First-principles data

non-crystalline InGaZnO4 formed by cooling at 270 kelvin per picosecond, Zn atom (with a share of the trapped electrons; neighbours O at 2.02, 2.05 and 2.08 Å; nearest metal Ga at 2.53 Å; 1.82 Å from the defect) at an O vacancy (charge 0; the missing O was bonded to 1 In, 1 Ga and 2 Zn; nearest metals Ga at 1.5 Å, Zn at 1.8 Å, In at 2.3 Å, Zn at 2.6 Å and Ga at 3.4 Å) / DFT-r2SCAN (remark: not checked against measurements; a learned potential made the glass; the structure isn't a minimum in HSE06; includes a lasting rearrangement of the glass; with the core hole its sign may differ) / initial-state Zn 1s binding-energy shift (relative to its element's mean in the defect-free film) 0.38 eV / initial-state Zn 1s binding-energy shift (relative to the same atom without the defect) 0.48 eV